{"compound": "a-SiO2 with a surface OH coverage of 4.1 per nm²", "system": "reaction [C2H5O]* + MoF6 → F* + [C2H5O]MoF5 at a full inhibitor layer of ethanol (bound by EtOH + OH* → C2H5O* + H2O; 3.4 per nm²), lateral cell area 1.45 nm², under 10 Pa of gas", "method": "transition-state theory on optB88-vdW//r2SCAN+rVV10", "remark": "not checked against measurements; one patch of a glass that a learned potential made; the slab has a lower form; with estimated vibrations", "log10 of the site-normalised net rate (s⁻¹) at 250 °C, parallel reactions not considered": -4.8, "log10 of the site-normalised net rate (s⁻¹) at 400 °C, parallel reactions not considered": -3.8, "log10 of the site-normalised net rate (s⁻¹) at 550 °C, parallel reactions not considered": -3.1}
{"compound": "bare W(110) slab", "system": "reaction HfCp2Me2 → Hf(C5H5)2Me* + Me* (HfCp2Me2 = bis(cyclopentadienyl)dimethylhafnium) at a full inhibitor layer of butylphosphonic acid (bound by BuPO3H2 → PC4H10O3* + ½ H2; 5.4 per nm²), less one molecule per cell,, lateral cell area 1.48 nm², under 10 Pa of gas", "method": "transition-state theory on r2SCAN+rVV10", "remark": "not checked against measurements; from a constrained structure, not a true saddle; its electronic state is in doubt; the final products' energy is unknown; the inhibitors move aside, over an unknown barrier; the reference layer relaxed to a lower form; with estimated vibrations", "log10 of the site-normalised net rate (s⁻¹) at 150 °C, parallel reactions not considered": -67.5, "log10 of the site-normalised net rate (s⁻¹) at 250 °C, parallel reactions not considered": -55.4, "log10 of the site-normalised net rate (s⁻¹) at 350 °C, parallel reactions not considered": -47.1}
{"compound": "a-Si3N4 with 4.3 NH2/nm² and 4.3 NH/nm²", "system": "reaction C3H7Cl2Si* + H2 → C3H8Cl2Si + H* at a full inhibitor layer of trichloro(propyl)silane (bound by Si(nPr)Cl3 + H* → SiC3H7Cl2* + HCl; 2.6 per nm²), lateral cell area 1.16 nm², under 10 Pa of gas", "method": "transition-state theory on rev-vdW-DF2//r2SCAN+rVV10", "remark": "r2SCAN+rVV10 missed its lab check on layers' densities and losses; a higher saddle may lie on the way; its edge-sharing tetrahedra may be unusually reactive; one patch of a glass that a learned potential made; the loss may only thin the layer; the slab has a lower form", "log10 of the site-normalised net rate (s⁻¹) at 150 °C, parallel reactions not considered": -21.4, "log10 of the site-normalised net rate (s⁻¹) at 250 °C, parallel reactions not considered": -16.8, "log10 of the site-normalised net rate (s⁻¹) at 350 °C, parallel reactions not considered": -13.8, "log10 of the site-normalised net rate (s⁻¹) at 450 °C, parallel reactions not considered": -11.5}
{"compound": "a-HfO2 with a surface OH coverage of 6.7 per nm²", "system": "reaction Hf(NMe2)4 → HfC8H24N4(H)* (in which the surface's O-H bond parts, with what it took from the surface in brackets; Hf(NMe2)4 = tetrakis(dimethylamido)hafnium), lateral cell area 1.19 nm², under 10 Pa of gas", "method": "transition-state theory on r2SCAN+rVV10", "remark": "this method missed its lab check on sticking probabilities; from a constrained structure, not a true saddle; includes a rearrangement of the surface; one patch of a glass that a learned potential made; the product can fall back, so it assumes a further step that takes 1 s; with estimated vibrations", "log10 of the site-normalised net rate (s⁻¹) at 150 °C, parallel reactions not considered": 4.1, "log10 of the site-normalised net rate (s⁻¹) at 250 °C, parallel reactions not considered": 4.1, "log10 of the site-normalised net rate (s⁻¹) at 350 °C, parallel reactions not considered": 2.3, "log10 of the site-normalised net rate (s⁻¹) at 450 °C, parallel reactions not considered": -0.9}
{"compound": "bare Ru(0001) slab", "system": "reaction Hf(NMe2)4 → Hf(NMe2)3* + NMe2* (Hf(NMe2)4 = tetrakis(dimethylamido)hafnium) at a full inhibitor layer of benzaldehyde (bound by benzaldehyde → C7H5O* + ½ H2; 2.5 per nm²), lateral cell area 1.57 nm², under 10 Pa of gas", "method": "transition-state theory on r2SCAN+rVV10", "remark": "not checked against measurements; an unconfirmed saddle; the inhibitors move aside, over an unknown barrier; the product can fall back, so it assumes a further step that takes 1 s; with estimated vibrations", "log10 of the site-normalised net rate (s⁻¹) at 150 °C, parallel reactions not considered": -19.8, "log10 of the site-normalised net rate (s⁻¹) at 250 °C, parallel reactions not considered": -18.3, "log10 of the site-normalised net rate (s⁻¹) at 350 °C, parallel reactions not considered": -18.5}
{"compound": "bare Cu(111) slab", "system": "reaction [C2H3O2]* + Ru(EtCp)2 → EtCp* + [C2H3O2]Ru(EtCp)* (Ru(EtCp)2 = bis(ethylcyclopentadienyl)ruthenium) at a full inhibitor layer of acetic acid (bound by AcOH → C2H3O2* + ½ H2; 6.7 per nm²), lateral cell area 1.48 nm², under 10 Pa of gas", "method": "transition-state theory on r2SCAN+rVV10", "remark": "not checked against measurements; a surface atom is drawn up, over an unknown barrier; from a constrained structure, not a true saddle; the final products' energy is unknown; with estimated vibrations", "log10 of the site-normalised net rate (s⁻¹) at 150 °C, parallel reactions not considered": -48.9, "log10 of the site-normalised net rate (s⁻¹) at 250 °C, parallel reactions not considered": -39.7, "log10 of the site-normalised net rate (s⁻¹) at 350 °C, parallel reactions not considered": -33.4}
{"compound": "Cu2O(100) with 5.6 bridging OH/nm² (model of native copper oxide)", "system": "reaction C6H11* + H2 → C6H12 + H* at a full inhibitor layer of 3-hexyne (bound by hexyne + H* → C6H11*; 2.8 per nm²), lateral cell area 1.43 nm², under 10 Pa of gas", "method": "transition-state theory on optB88-vdW//r2SCAN+rVV10", "remark": "r2SCAN+rVV10 missed its lab check on layers' densities and losses; a spin crossing wasn't calculated; with estimated vibrations", "log10 of the site-normalised net rate (s⁻¹) at 150 °C, parallel reactions not considered": -20.1, "log10 of the site-normalised net rate (s⁻¹) at 250 °C, parallel reactions not considered": -15.5, "log10 of the site-normalised net rate (s⁻¹) at 350 °C, parallel reactions not considered": -12.4, "log10 of the site-normalised net rate (s⁻¹) at 450 °C, parallel reactions not considered": -10.1}
{"compound": "amorphous WO3 surface bearing 4.1 OH groups per square nanometer, a model of the native oxide on W metal", "system": "reaction C2H3O2* + H* → AcOH at a full inhibitor layer of acetic acid (bound by AcOH + OH* → C2H3O2* + H2O; 3.4 per nm²), slab cell with a surface area of 1.46 nm²", "method": "transition-state theory on r2SCAN+rVV10", "remark": "this method missed its lab check on layers' densities and losses; a higher saddle may lie on the way; one patch of a glass that a learned potential made; the loss may only thin the layer", "log10 of the site-normalised net rate (s⁻¹) at 150 °C, parallel reactions not considered": 0.6, "log10 of the site-normalised net rate (s⁻¹) at 250 °C, parallel reactions not considered": 3.9, "log10 of the site-normalised net rate (s⁻¹) at 350 °C, parallel reactions not considered": 6.0, "log10 of the site-normalised net rate (s⁻¹) at 450 °C, parallel reactions not considered": 7.1}
{"compound": "a-Al2O3 with a surface OH coverage of 7.2 per nm²", "system": "reaction C3H9OSi* + H* → C3H10OSi at a full inhibitor layer of hexamethyldisilazane (bound by SiMe3(NHSiMe3) + H* → SiC3H9* + SiC3H11N; 2.7 per nm²), slab cell with a surface area of 1.11 nm²", "method": "transition-state theory on rev-vdW-DF2//r2SCAN+rVV10", "remark": "r2SCAN+rVV10 missed its lab check on layers' densities and losses; one patch of a glass that a learned potential made; the slab has a lower form", "log10 of the site-normalised net rate (s⁻¹) at 150 °C, parallel reactions not considered": 6.2, "log10 of the site-normalised net rate (s⁻¹) at 250 °C, parallel reactions not considered": 8.6, "log10 of the site-normalised net rate (s⁻¹) at 350 °C, parallel reactions not considered": 10.1, "log10 of the site-normalised net rate (s⁻¹) at 450 °C, parallel reactions not considered": 10.9}
{"compound": "clean TiN (100) facet", "system": "reaction Ru(dmbd)(CO)3 → Ru(dmbd)(CO)2* + CO* (Ru(dmbd)(CO)3 = tricarbonyl(2,3-dimethylbutadiene)ruthenium) at a full inhibitor layer of trimethoxy(propyl)silane (bound by Si(nPr)(OMe)3 → SiC5H13O2* + CH3O*; 1.7 per nm²), lateral cell area 1.78 nm², under 10 Pa of gas", "method": "transition-state theory on r2SCAN+rVV10", "remark": "not checked against measurements; an unconfirmed saddle; its electronic state is in doubt; the product can fall back, so it assumes a further step that takes 1 s; with estimated vibrations", "log10 of the site-normalised net rate (s⁻¹) at 150 °C, parallel reactions not considered": -18.4, "log10 of the site-normalised net rate (s⁻¹) at 250 °C, parallel reactions not considered": -18.0, "log10 of the site-normalised net rate (s⁻¹) at 350 °C, parallel reactions not considered": -17.8}
{"compound": "hydroxylated monoclinic ZrO2(-111), with 4.5 bridging OH per nm²", "system": "reaction [C4H9S]* + Ru(tmm)(CO)3 → [C4H9S]Ru(tmm)(CO)2* + CO (Ru(tmm)(CO)3 = tricarbonyl(trimethylenemethane)ruthenium) at a full inhibitor layer of butanethiol (bound by BuSH + OH* → C4H9S* + H2O; 3.0 per nm²), less one molecule per cell,, 1.33 nm² cell, gas at 10 Pa", "method": "transition-state theory on rev-vdW-DF2//r2SCAN+rVV10", "remark": "not checked against measurements; an unconfirmed saddle; with estimated vibrations", "log10 of the site-normalised net rate (s⁻¹) at 150 °C, parallel reactions not considered": -11.5, "log10 of the site-normalised net rate (s⁻¹) at 250 °C, parallel reactions not considered": -9.5, "log10 of the site-normalised net rate (s⁻¹) at 350 °C, parallel reactions not considered": -8.1}
{"compound": "bare Pt(111) slab", "system": "reaction [C2H5O]* + Ru(tmm)(CO)3 → [C2H5O]Ru(tmm)(CO)2* + CO (Ru(tmm)(CO)3 = tricarbonyl(trimethylenemethane)ruthenium) at a full inhibitor layer of ethanol (bound by EtOH → C2H5O* + ½ H2; 4.2 per nm²), lateral cell area 1.67 nm², under 10 Pa of gas", "method": "transition-state theory on optB88-vdW//r2SCAN+rVV10", "remark": "not checked against measurements; an unconfirmed saddle; the reference layer relaxed to a lower form; with estimated vibrations", "log10 of the site-normalised net rate (s⁻¹) at 150 °C, parallel reactions not considered": -14.0, "log10 of the site-normalised net rate (s⁻¹) at 250 °C, parallel reactions not considered": -11.7, "log10 of the site-normalised net rate (s⁻¹) at 350 °C, parallel reactions not considered": -10.1}